First-principles data

crystal, space group, case, method, remark, result
SnAlInF6, Cm, electron transport, r²SCAN + spin-orbit coupling, -, Seebeck coefficient at 300 K (doping 1e+18 per cm³) -527 μV/K; Seebeck coefficient at 300 K (doping 1e+19 per cm³) -330 μV/K; Seebeck coefficient at 300 K (doping 1e+20 per cm³) -153 μV/K; Seebeck coefficient at 300 K (doping 1e+21 per cm³) -67 μV/K
AuLaBaS3, Cmcm, free holes, r²SCAN + spin-orbit coupling, -, Seebeck coefficient at 300 K (doping 1e+18 per cm³) 504 μV/K; Seebeck coefficient at 300 K (doping 1e+19 per cm³) 310 μV/K; Seebeck coefficient at 300 K (doping 1e+20 per cm³) 145 μV/K; Seebeck coefficient at 300 K (doping 1e+21 per cm³) 70 μV/K
AuRbF6, R-3, electron transport, r²SCAN + spin-orbit coupling, "The electrons are so heavy that they may hop rather than move in bands, which the calculation assumes", Seebeck coefficient at 300 K (doping 1e+18 per cm³) -847 μV/K; Seebeck coefficient at 300 K (doping 1e+19 per cm³) -648 μV/K; Seebeck coefficient at 300 K (doping 1e+20 per cm³) -450 μV/K; Seebeck coefficient at 300 K (doping 1e+21 per cm³) -251 μV/K
rock salt PrP, -, electron transport, r²SCAN + spin-orbit coupling, "The undoped crystal's own electrons and holes change the coefficient by 10 μV/K or more up to 10²⁰ per cm³ at 300 K, up to 10²⁰ at 600 K and up to 10²⁰ at 900 K, and the second set's often at heavier doping and lower temperature too. Those values hang on the overlap, and on giving electrons and holes the same relaxation time. r2SCAN can close a real gap. In the DFT code and without spin-orbit coupling, HSE06 gives these bands no gap", Seebeck coefficient at 300 K (doping 1e+18 per cm³) -4 μV/K; Seebeck coefficient at 300 K (doping 1e+19 per cm³) -5 μV/K; Seebeck coefficient at 300 K (doping 1e+20 per cm³) -8 μV/K; Seebeck coefficient at 300 K (doping 1e+21 per cm³) -18 μV/K
TaBaSbO6, P-31c, electron transport, r²SCAN + spin-orbit coupling, -, Seebeck coefficient at 300 K (doping 1e+18 per cm³) -563 μV/K; Seebeck coefficient at 300 K (doping 1e+19 per cm³) -365 μV/K; Seebeck coefficient at 300 K (doping 1e+20 per cm³) -172 μV/K; Seebeck coefficient at 300 K (doping 1e+21 per cm³) -28 μV/K
SnRb2Cl6, Fm-3m, electron transport, r²SCAN + spin-orbit coupling, -, Seebeck coefficient at 300 K (doping 1e+18 per cm³) -402 μV/K; Seebeck coefficient at 300 K (doping 1e+19 per cm³) -212 μV/K; Seebeck coefficient at 300 K (doping 1e+20 per cm³) -69 μV/K
BeNa2B2O5, C2/c, electron transport, HSE06 + spin-orbit coupling, -, Seebeck coefficient at 300 K (doping 1e+18 per cm³) -419 μV/K; Seebeck coefficient at 300 K (doping 1e+19 per cm³) -227 μV/K; Seebeck coefficient at 300 K (doping 1e+20 per cm³) -76 μV/K
BaMo2O4(PO4)2, P21/c, holes, r²SCAN + spin-orbit coupling, "The holes are so heavy that they may hop rather than move in bands, which the calculation assumes", Seebeck coefficient at 300 K (doping 1e+18 per cm³) 774 μV/K; Seebeck coefficient at 300 K (doping 1e+19 per cm³) 575 μV/K; Seebeck coefficient at 300 K (doping 1e+20 per cm³) 377 μV/K; Seebeck coefficient at 300 K (doping 1e+21 per cm³) 178 μV/K
BiSrO3, R3, electron transport, r²SCAN + spin-orbit coupling, -, Seebeck coefficient at 300 K (doping 1e+18 per cm³) -720 μV/K; Seebeck coefficient at 300 K (doping 1e+19 per cm³) -522 μV/K; Seebeck coefficient at 300 K (doping 1e+20 per cm³) -326 μV/K; Seebeck coefficient at 300 K (doping 1e+21 per cm³) -146 μV/K
K2PtC2, P-3m1, holes, HSE06 + spin-orbit coupling, -, Seebeck coefficient at 300 K (doping 1e+18 per cm³) 689 μV/K; Seebeck coefficient at 300 K (doping 1e+19 per cm³) 490 μV/K; Seebeck coefficient at 300 K (doping 1e+20 per cm³) 292 μV/K; Seebeck coefficient at 300 K (doping 1e+21 per cm³) 90 μV/K
Bi2BaF8, C2/m, electron transport, HSE06 + spin-orbit coupling, -, Seebeck coefficient at 300 K (doping 1e+18 per cm³) -704 μV/K; Seebeck coefficient at 300 K (doping 1e+19 per cm³) -506 μV/K; Seebeck coefficient at 300 K (doping 1e+20 per cm³) -310 μV/K; Seebeck coefficient at 300 K (doping 1e+21 per cm³) -124 μV/K
Sr2CaSnSe4, P2/m, holes, HSE06 + spin-orbit coupling, -, Seebeck coefficient at 300 K (doping 1e+18 per cm³) 468 μV/K; Seebeck coefficient at 300 K (doping 1e+19 per cm³) 277 μV/K; Seebeck coefficient at 300 K (doping 1e+20 per cm³) 134 μV/K; Seebeck coefficient at 300 K (doping 1e+21 per cm³) 66 μV/K
Al2SeS2, I41md, electrons, r²SCAN + spin-orbit coupling, -, Seebeck coefficient at 300 K (doping 1e+18 per cm³) -373 μV/K; Seebeck coefficient at 300 K (doping 1e+19 per cm³) -186 μV/K; Seebeck coefficient at 300 K (doping 1e+20 per cm³) -56 μV/K
Ca5Ge3O11, P-1, holes, r²SCAN + spin-orbit coupling, "The holes are so heavy that they may hop rather than move in bands, which the calculation assumes", Seebeck coefficient at 300 K (doping 1e+18 per cm³) 686 μV/K; Seebeck coefficient at 300 K (doping 1e+19 per cm³) 488 μV/K; Seebeck coefficient at 300 K (doping 1e+20 per cm³) 290 μV/K; Seebeck coefficient at 300 K (doping 1e+21 per cm³) 98 μV/K
ScCuOSe, P4/nmm, free holes, r²SCAN + spin-orbit coupling, -, Seebeck coefficient at 300 K (doping 1e+18 per cm³) 603 μV/K; Seebeck coefficient at 300 K (doping 1e+19 per cm³) 408 μV/K; Seebeck coefficient at 300 K (doping 1e+20 per cm³) 231 μV/K; Seebeck coefficient at 300 K (doping 1e+21 per cm³) 84 μV/K
perovskite InLaO3, -, electron transport, HSE06 + spin-orbit coupling, -, Seebeck coefficient at 300 K (doping 1e+18 per cm³) -386 μV/K; Seebeck coefficient at 300 K (doping 1e+19 per cm³) -197 μV/K; Seebeck coefficient at 300 K (doping 1e+20 per cm³) -61 μV/K
InF2, C2/c, electron transport, HSE06 + spin-orbit coupling, -, Seebeck coefficient at 300 K (doping 1e+18 per cm³) -410 μV/K; Seebeck coefficient at 300 K (doping 1e+19 per cm³) -219 μV/K; Seebeck coefficient at 300 K (doping 1e+20 per cm³) -72 μV/K
RhBr3, C2/m, free holes, r²SCAN + spin-orbit coupling, "The undoped crystal's own electrons and holes change the coefficient by 10 μV/K or more up to 10¹⁸ per cm³ at 900 K, and the second set's often at heavier doping and lower temperature too. Those values hang on the gap, and on giving electrons and holes the same relaxation time. r2SCAN usually makes a gap too narrow. HSE06 gives these bands a gap of 2.49 eV", Seebeck coefficient at 300 K (doping 1e+18 per cm³) 663 μV/K; Seebeck coefficient at 300 K (doping 1e+19 per cm³) 466 μV/K; Seebeck coefficient at 300 K (doping 1e+20 per cm³) 279 μV/K; Seebeck coefficient at 300 K (doping 1e+21 per cm³) 124 μV/K
MgAg2GeS4, Pmn21, electron transport, r²SCAN + spin-orbit coupling, -, Seebeck coefficient at 300 K (doping 1e+18 per cm³) -313 μV/K; Seebeck coefficient at 300 K (doping 1e+19 per cm³) -137 μV/K; Seebeck coefficient at 300 K (doping 1e+20 per cm³) -38 μV/K
Ac2O3, P-3m1, holes, r²SCAN + spin-orbit coupling, -, Seebeck coefficient at 300 K (doping 1e+18 per cm³) 742 μV/K; Seebeck coefficient at 300 K (doping 1e+19 per cm³) 544 μV/K; Seebeck coefficient at 300 K (doping 1e+20 per cm³) 347 μV/K; Seebeck coefficient at 300 K (doping 1e+21 per cm³) 159 μV/K
CuBiO2, P21/m, free holes, HSE06 + spin-orbit coupling, -, Seebeck coefficient at 300 K (doping 1e+18 per cm³) 652 μV/K; Seebeck coefficient at 300 K (doping 1e+19 per cm³) 455 μV/K; Seebeck coefficient at 300 K (doping 1e+20 per cm³) 264 μV/K; Seebeck coefficient at 300 K (doping 1e+21 per cm³) 116 μV/K
Sn3MgCu2S8, R-3m, free holes, r²SCAN + spin-orbit coupling, "The undoped crystal's own electrons and holes change the coefficient by 10 μV/K or more up to 10¹⁸ per cm³ at 600 K and up to 10¹⁹ at 900 K, and the second set's often at heavier doping and lower temperature too. Those values, of which some even have their sign reversed, hang on the gap, and on giving electrons and holes the same relaxation time. r2SCAN usually makes a gap too narrow. HSE06 gives these bands a gap of 1.40 eV", Seebeck coefficient at 300 K (doping 1e+18 per cm³) 716 μV/K; Seebeck coefficient at 300 K (doping 1e+19 per cm³) 518 μV/K; Seebeck coefficient at 300 K (doping 1e+20 per cm³) 321 μV/K; Seebeck coefficient at 300 K (doping 1e+21 per cm³) 131 μV/K
MgZnSnF6, P312, holes, HSE06 + spin-orbit coupling, -, Seebeck coefficient at 300 K (doping 1e+18 per cm³) 575 μV/K; Seebeck coefficient at 300 K (doping 1e+19 per cm³) 378 μV/K; Seebeck coefficient at 300 K (doping 1e+20 per cm³) 191 μV/K; Seebeck coefficient at 300 K (doping 1e+21 per cm³) 63 μV/K
Sn2Zn2Sb3As, C2, electron transport, HSE06 + spin-orbit coupling, -, Seebeck coefficient at 300 K (doping 1e+18 per cm³) -182 μV/K; Seebeck coefficient at 300 K (doping 1e+19 per cm³) -121 μV/K; Seebeck coefficient at 300 K (doping 1e+20 per cm³) -47 μV/K
YBO2Se, Cmc21, free holes, HSE06 + spin-orbit coupling, -, Seebeck coefficient at 300 K (doping 1e+18 per cm³) 526 μV/K; Seebeck coefficient at 300 K (doping 1e+19 per cm³) 328 μV/K; Seebeck coefficient at 300 K (doping 1e+20 per cm³) 134 μV/K; Seebeck coefficient at 300 K (doping 1e+21 per cm³) 13 μV/K
LiAlSi, F-43m, holes, r²SCAN + spin-orbit coupling, "The undoped crystal's own electrons and holes change the coefficient by 10 μV/K or more up to 10¹⁹ per cm³ at 600 K and up to 10²⁰ at 900 K, and the second set's often at heavier doping and lower temperature too. Those values hang on the gap, and on giving electrons and holes the same relaxation time. r2SCAN usually makes a gap too narrow. HSE06 gives these bands a gap of 0.47 eV", Seebeck coefficient at 300 K (doping 1e+18 per cm³) 494 μV/K; Seebeck coefficient at 300 K (doping 1e+19 per cm³) 303 μV/K; Seebeck coefficient at 300 K (doping 1e+20 per cm³) 128 μV/K; Seebeck coefficient at 300 K (doping 1e+21 per cm³) 31 μV/K
Sb4O5Br2, P21/c, free holes, HSE06 + spin-orbit coupling, -, Seebeck coefficient at 300 K (doping 1e+18 per cm³) 442 μV/K; Seebeck coefficient at 300 K (doping 1e+19 per cm³) 252 μV/K; Seebeck coefficient at 300 K (doping 1e+20 per cm³) 118 μV/K; Seebeck coefficient at 300 K (doping 1e+21 per cm³) 58 μV/K
As5Te7I, Cm, holes, HSE06 + spin-orbit coupling, -, Seebeck coefficient at 300 K (doping 1e+18 per cm³) 557 μV/K; Seebeck coefficient at 300 K (doping 1e+19 per cm³) 361 μV/K; Seebeck coefficient at 300 K (doping 1e+20 per cm³) 176 μV/K; Seebeck coefficient at 300 K (doping 1e+21 per cm³) 23 μV/K
Al2BaSb2O7, R32, electron transport, HSE06 + spin-orbit coupling, -, Seebeck coefficient at 300 K (doping 1e+18 per cm³) -603 μV/K; Seebeck coefficient at 300 K (doping 1e+19 per cm³) -405 μV/K; Seebeck coefficient at 300 K (doping 1e+20 per cm³) -207 μV/K; Seebeck coefficient at 300 K (doping 1e+21 per cm³) -44 μV/K
Sb2AsSe2, C2/m, electron transport, HSE06 + spin-orbit coupling, -, Seebeck coefficient at 300 K (doping 1e+18 per cm³) -374 μV/K; Seebeck coefficient at 300 K (doping 1e+19 per cm³) -187 μV/K; Seebeck coefficient at 300 K (doping 1e+20 per cm³) -68 μV/K
wolframite-type TaScO4, -, electron transport, HSE06 + spin-orbit coupling, -, Seebeck coefficient at 300 K (doping 1e+18 per cm³) -732 μV/K; Seebeck coefficient at 300 K (doping 1e+19 per cm³) -534 μV/K; Seebeck coefficient at 300 K (doping 1e+20 per cm³) -339 μV/K; Seebeck coefficient at 300 K (doping 1e+21 per cm³) -166 μV/K
CaTaNbO6, P-31c, electrons, r²SCAN + spin-orbit coupling, "The electrons are so heavy that they may hop rather than move in bands, which the calculation assumes", Seebeck coefficient at 300 K (doping 1e+18 per cm³) -740 μV/K; Seebeck coefficient at 300 K (doping 1e+19 per cm³) -542 μV/K; Seebeck coefficient at 300 K (doping 1e+20 per cm³) -344 μV/K; Seebeck coefficient at 300 K (doping 1e+21 per cm³) -156 μV/K